According to r²SCAN on HSE06 geometries, C on N's site next to Mg on Al's site in wurtzite AlN (P63mc) (charge 0, spin 1, about Cs symmetry, nucleus: N with 4 Al at 1.87 to 1.92 Å, 3.11 Å from the atom with the most spin, mean of 2 alike) (remark: the ground state is unsure; in a test radical the isotropic part was over 25% off the all-electron value) has an isotropic part of the nitrogen-14 hyperfine tensor of 2.68 MHz and an axial part b of the ¹⁴N hyperfine interaction (A∥ = a_iso + 2b) of 1.92 MHz.